First-principles data

r2SCAN ΔSCF on r2SCAN+rVV10 geometries predicts that a C atom (in C9H21O3Ti; bonded to H, O and 2 C; one of 3 alike) of the adsorbed product of the step O-H* + Ti(OiPr)4 → O-Ti(OiPr)3* + iPrOH on hydroxyl-covered monoclinic HfO$_{2}$($\bar{1}$11) with OH densities of 2.3 nm⁻² (terminal) and 2.3 nm⁻² (bridging) (coverage = 0.76/nm2) (remark: its lab check passed, but had no case like this; the product may have lower forms) has a C 1s binding energy (referenced to the vacuum level of the adsorbate-free surface, calibrated to one measured line) of 291.48 eV.

optB88-vdW//rev-vdW-DF2 gives the reaction SiH4* → SiH3* + H* on Si-terminated C54-TiSi2(111) precovered with 10.3 Cl per nm² (1.36 nm² cell) (remark: the same calculation in rev-vdW-DF2 missed its lab check on clean surfaces' barriers; the layer has a lower arrangement that the search missed; the surface itself rearranges; counts from the reactant's rearranged layer; the top may be too high, as its layer is in a higher form than the reactant's; may include a further rebuilding of the surface) an energy of the activated complex relative to the reactant in the gas phase of 0.91 eV.

CCSD(T)//ωB97X-D3(BJ) gives gaseous ScI (name: scandium monoiodide) (remark: not checked against measurements; probably a little low, as the bonds to iodine come out too short) a VDE of the anion of 1.49 eV.

ωB97X-D3(BJ) predicts that the gas-phase reaction RuO4 + Si(OH)3(Si(OH)3) → RuO2(OSi(OH)3)2 (second reactant: a molecular model of an oxygen vacancy, which is an Si-Si bond; surface modeled: silica) has an entropy change of the reaction at 298 K and 1 bar of -168.8 J/(mol K) and a zero-point energy correction to the reaction enthalpy of 9.1 kJ/mol.

r2SCAN with semicore states predicts that an O atom (bonded to 2 Ga and 1 Zn at 1.89 to 1.97 Å) in amorphous In-Ga-Zn oxide (In:Ga:Zn = 2:3:1) (defect-free, quenched sample 2) (remark: such values missed their lab check; a learned potential made the glass; the sign means little, as η is near 1) has a C_Q(¹⁷O) of -4.54 MHz.

r²SCAN gives an O atom (bonded to 2 In and 1 Ga; 3.79 Å from the defect) at an O vacancy holding one H (charge +1; as H on metal; the missing O was bonded to 3 In and 1 Zn; nearest metals Zn at 1.6 Å, In at 2.1 Å, In at 2.6 Å, Zn at 3.0 Å and In at 3.0 Å) in amorphous oxide with a metal composition of In:Ga:Zn = 5:1:3 (remark: such values missed their lab check; a learned potential made the glass) a C_Q(¹⁷O) of 3.66 MHz and a η$_{Q}$ of 0.66.

ωB97M-V without VV10//ωB97X-D3(BJ) predicts that gaseous CHFI (name: fluoroiodomethyl radical) (remark: not checked against measurements) has a rotationally averaged electronic polarisability in the static limit of 7.28 Å^3.

rev-vdW-DF2 gives AlCl₃ at bare θ-TaN(0001) with Ta termination (adsorbed as the whole molecule, 1.12 per square nanometre) (remark: the surface is metastable, as it has a lower form; at best metastable, as a reacted form is lower in r2SCAN+rVV10) a shortest Al-Ta bond length between adsorbate and surface of 2.77 Å.

CCSD(T)//ωB97X-D3(BJ) predicts that the splitting of a free AsF$_{3}$ molecule into neutral AsF$_{2}$ and F fragments (remark: not checked against measurements) has a D_0 of 5.04 eV.

ωB97M-V//ωB97X-D3(BJ) gives gaseous GaH2(SiMe3) (name: dihydrido(trimethylsilyl)gallium) (remark: not checked against measurements) an IE_v of 8.85 eV, an adiabatic ionization potential of 7.96 eV, an electron affinity at the fixed neutral geometry of 0.30 eV, an EA_ad of 0.52 eV and a VDE of the anion of 1.00 eV.

harmonic transition-state theory on RPBE//rev-vdW-DF2 predicts that the surface reaction Rh(acac)3(ads) → Rh(acac)2(ads) + acac(ads) on Rh(111) at an initial H coverage of 5.1 nm⁻² (1.57 nm² cell, acac: acetylacetonate) (remark: any barrier to entering the layer is left out; DFT didn't follow the whole path; may be too fast, as any rise to the separated fragments isn't counted) has a log10 of the reactive uptake coefficient at 300 °C, excluding site blocking by the layer of -32.4.

PBEsol predicts that wurtzite GaN with In on 33.3% of the cation sites ((0001) film at 0% biaxial strain, one quasi-random Ga32In16N48 cell) (remark: the same calculation in r2SCAN+rVV10 missed its lab check) has a high-frequency dielectric constant perpendicular to the c axis of 6.88 and an electronic contribution-only relative permittivity ε$_{∞}$,33, 3 ∥ c of 7.10.

LAK on r2SCAN geometries gives an O atom (bonded to 2 Ga and 1 Zn; 3.78 Å from the defect) at an O vacancy (charge +2; the missing O was bonded to 1 In, 1 Ga and 2 Zn; nearest metals Ga at 1.9 Å, In at 2.1 Å, Zn at 2.5 Å, Zn at 2.5 Å and In at 3.7 Å) in melt-quenched amorphous InGaZnO$_{4}$ (quench rate 3 K/ps) (remark: such values missed their lab check; a learned potential made the glass) a C_Q(¹⁷O) of 5.14 MHz.

PBEsol on HSE06 geometries gives Sb on N's site in wurtzite GaN (space group P63mc) (charge +1, spin 1/2, about C1 symmetry, nucleus: Ga with 4 N at 1.92 to 1.96 Å, 5.01 Å from the atom with the most spin) a C$_{Q}$(⁶⁹Ga) of -11.2 MHz and a ∫(ρ↑ − ρ↓) dV over the atom's Voronoi cell of 0.008 electrons.

scalar-relativistic ωB97M-V gives a single gas-phase pair of neutral F and Tc atoms (lowest electronic state found, classical scattering, repulsive part of the potential, vs. center-of-mass energy) (remark: not checked against measurements) a transport cross section at 100 eV of 2.66 Å², a transport cross section at 300 eV of 1.63 Å², a transport cross section at 1000 eV of 0.855 Å² and a transport cross section at 3000 eV of 0.394 Å².

PBEsol gives the band of the symmetric C-H stretch of CH3 bonded to Si (3 modes per cell) at the reacting site after the step SiMe3(NMe2) → SiMe3* + NMe2* on bare α-Al$_{2}$O$_{3}$(0001) slab (simulation cell of 1.4 nm²) (remark: not checked against measurements; the product may have lower forms; rough, from few k-points) an in-plane infrared intensity I$_{x}$ + I$_{y}$ per cell of 32 km/mol.

r2SCAN+rVV10 gives bis(2,4-dimethylpentadienyl)ruthenium adsorbed on a full inhibitor layer of butanethiol (bound by BuSH → C4H9S* + ½ H2; 5.7 per nm²) on bare (0001) face of ruthenium (supercell area of 1.57 nm²) (remark: not checked against measurements) a non-dissociative adsorption energy (negative if bound) of -0.55 eV.

r2SCAN+rVV10 predicts that the etch step (*GeH)(*Si)2SiF + HF(g) → (*Si)2SiF2 + *GeH2 (HF breaking the Si-Ge dimer bond) on Si$_{0.5}$Ge$_{0.5}$(100)(2×1) with two H per dimer (one on each atom) (Si site, nearest neighbors before the step: F 1.62 Å, Si 2.35 Å, Si 2.36 Å, Ge 2.46 Å, bond broken: 2.46 Å, cell area: 1.22 nm²) (remark: this method missed its lab check on barriers; one random arrangement of the alloy) has an activation energy E$_{a}$ with respect to the adsorbed reactant state of 1.37 eV, a transition-state energy minus the sum of the isolated reactant energies of 0.97 eV and an energy barrier for the reverse reaction of 2.48 eV.

LAK on r2SCAN geometries gives an In atom (bonded to 6 O; 3.66 Å from the defect) at an O vacancy holding two H (charge 0; as two H on metals; the missing O was bonded to 1 In, 1 Ga and 2 Zn; nearest metals In at 1.9 Å, Zn at 2.4 Å, Zn at 2.4 Å, Ga at 2.7 Å and Zn at 3.4 Å) in amorphous oxide with a metal composition of In:Ga:Zn = 1:1:2 (remark: such values missed their lab check, which had only other elements; a learned potential made the glass; includes a lasting rearrangement of the glass) a C_Q(¹¹⁵In) of 228 MHz.

r2SCAN ΔSCF on r2SCAN+rVV10 geometries gives an I atom (bonded to Hf; one of 4 alike) of intact adsorbed HfI4 on a-SiO$_{2}$ (4.1 Si-CH$_{3}$/nm²) (coverage = 0.69/nm2) (remark: its lab check passed, but had no case like this; one small patch, and a learned potential made the glass; at best metastable, as a reacted form is lower) an I 3d5/2 binding energy (referenced to the vacuum level of the adsorbate-free surface, calibrated to one measured line) of 623.79 eV.

B3LYP-D4/C-PCM gives the intermediate in the aqueous cleavage of the Si-C bond of Si(OH)F2-CH2SiH3 (a cluster model of SiC or SiCO) by HF (3 further explicit waters, etchant at 1 mol/L, associative path; at this point: adduct) a d(Si–C) for the bond to the leaving group of 1.860 Å.

HSE06-D3(BJ)//r2SCAN+rVV10 predicts that the etch step (*Ge)2(*GeH)GeF + HF(g) + H2O(g) → (*Ge)(*GeH)GeF2 + *GeH + H2O(g) (HF breaking the Ge-Ge back bond, with H2O as the proton's relay) on Ge(100)-(2×1), with one H on each dimer atom (1.28 nm² cell) (remark: not checked against measurements) has a coadsorption energy E$_{coads}$ of both reactant molecules (negative = bound) of -0.97 eV, a relative energy of the separated products (separated reactants = 0) of 0.21 eV, an energy change on forming the adsorbed products from the separated reactants of -0.22 eV and an E$_{des}$ of the gaseous product of 0.43 eV.

rev-vdW-DF2//r2SCAN+rVV10 predicts that hexafluorobutadiene adsorbed on hydroxylated anatase TiO2(001), with 4.7 terminal OH per nm² (molecularly adsorbed at 0.78 per nm²) (remark: not checked against measurements; the real surface's reconstruction is left out) has an energy of adsorption, negative when adsorption is favorable of -0.43 eV.

HSE06 gives the H interstitial paired with Si-site P (H$_{i}$–P$_{Si}$) in beta-Si$_{3}$N$_{4}$ (space group P6$_{3}$/m, No. 176) (lowest-energy structure taken separately for each charge) (remark: not checked against measurements) a (0/2−) level relative to the valence band maximum of 4.32 eV, a dε(0/-2)/dP, referenced to the VBM of 13 meV/GPa and a pressure derivative of the (0/-2) level depth below the conduction-band minimum of 0 meV/GPa.

HSE06 on r2SCAN geometries gives the O atom (of those within 4 Å) whose 1s level changes most at an O vacancy (charge +2) in amorphous oxide with a metal composition of In:Ga:Zn = 2:1:3 (remark: such values missed their lab check; a learned potential made the glass; some sites include a lasting rearrangement of the glass) an average magnitude of C_Q = e²qQ/h for ¹⁷O across 8 sites of 2.37 MHz, a 8-site minimum of the magnitude of C_Q = eQV_zz/h for O-17 of 1.36 MHz, a maximum absolute nuclear quadrupole coupling constant C_Q of oxygen-17 among 8 sites of 4.41 MHz and a spread (1 s.d.) in the absolute value of the nuclear quadrupole coupling constant C_Q of ¹⁷O among 8 sites of 1.06 MHz.

DD-RSH-CAM gives W-site Cr (CrW) in 2H-WSe$_{2}$ (remark: less sure for a partly filled d or f shell; this method missed its lab check) an acceptor ionization energy (0/−) of 0.87 eV and a (0/−) level's depth below the conduction band minimum of 0.63 eV.

PBEsol on HSE06 geometries gives a vacant Ga site (VGa) in GaP (0 charge state, S = 3/2, nearly tetrahedral (Td) symmetry) a total spin population on the Ga atoms of 0.36 electrons and a total spin population on the P atoms of 2.64 electrons.

HISS predicts that oxygen vacancy with 2 incorporated fluorine atoms near the interface of amorphous Al$_{2}$O$_{3}$ on amorphous InGaZnO$_{4}$ (0.4 angstroms inside the Al$_{2}$O$_{3}$ (amorphous) from interface 2) (remark: one site in one model; shallow levels aren't counted; includes a wider rearrangement of the stack) has a most stable charge state over the full E$_{F}$ range of the a-InGaZnO$_{4}$ bandgap of 0.00 e.

PBEsol predicts that AlTi4N3 (space group P63/mmc) (r2SCAN structure) has a product of bulk resistivity and electron mean free path for current along a, with constant mean free path of 57.1 ×10⁻¹⁶ Ω m², a product of bulk resistivity and electron mean free path for current along c, with constant mean free path of 54.1 ×10⁻¹⁶ Ω m² and a resistivity-mean free path product ρλ in the constant-λ approximation (from the orientationally averaged conductivity) of 56.1 ×10⁻¹⁶ Ω m².

r2SCAN + Boltzmann transport with a constant mean free path predicts that Ni$_{2}$CaP$_{2}$ (space group I4/mmm, No. 139) (r²SCAN geometry) (remark: not checked against measurements) has a transverse orbital magnetoresistance ratio averaged over three axes for field times mean free path of 100 T nm of 0.35 %, a transverse orbital magnetoresistance ratio averaged over three axes for field times mean free path of 1000 T nm of 16 %, an orbital contribution to the longitudinal magnetoresistance at Bλ = 100 T nm, averaged over x, y and z of 0.17 % and an orbital contribution to the longitudinal magnetoresistance at Bλ = 1000 T nm, averaged over x, y and z of 9.7 %.

r2SCAN-D4//ωB97X-D3(BJ) predicts that the gas-phase reaction Al(CH3CH(CH3)O)(CH3)2 + Si(OCH3)(OSiH3)3 → Al(CH3CH(CH3)O)(CH3O)(CH3) + Si(CH3)(OSiH3)3 (second reactant: a molecular model of a methoxy group; surface modeled: silica) (remark: not checked against measurements) has an enthalpy of the singlet transition state relative to the separated reactants at 298 K of 10.0 kJ/mol.

rev-vdW-DF2 on r2SCAN+rVV10 geometries gives one Ne atom in amorphous Si2N2O (at one cell's lowest site, centred 2.73 Å from the nearest atom of the undisturbed glass, closest contact Ne to N 2.76 Å) (remark: not checked against measurements; a learned potential made the glass) a solution energy (relative to the free gas, negative if bound) of 0.01 eV.